Simulation summary

Formula & Symmetry & Method & Magnetic moment [μB/atom] & expt. \\
\hline
tetragonal Pb$_2$IBrF$_2$ & P4mm & r²SCAN+rVV10 & 0.0 & - \\
cubic Fe$_2$CoGa & F$\bar{4}$3m & GGA-PBE & 1.3 & Fe2CoGa (L2_1, Fm-3m): saturation moment per atom = 1.27 μB \\
rhombohedral Y$_2$ZnPbBi & R$\bar{3}$m & r²SCAN & 0.0 & - \\
Ca2AuN & Cmcm & GGA-PBE & 0.0 & - \\